Simulation summary

zinc-blende SiGe [F-43m] was studied in PBEsol, where its volume per atom equals 21 A^3/atom.
Within PBE, a neutral Fe vacancy in FeGa3 [P42/mnm] (32-atom cell) is found to have an average outward relaxation of the first-neighbor shell around the defect of -0.048 Å and a largest host-atom relaxation distance of 0.079 Å.
Ge$_\text{Bi}$ (site 3 of 3) in Al1 Bi3 O6 [R3] (substitution level 1/9) was studied in revPBE (remark: doubtful: it includes the strain energy of another functional's geometry), where its energy of substitution equals 1.1 eV.
Within HSE03, Sn$_\text{As}$ in Al1 As2 Ga1 In4 P4 [P2] (substitution level 1/4) (remark: doubtful) is found to have a net μ$_{spin}$ per cell of 1 μ_B.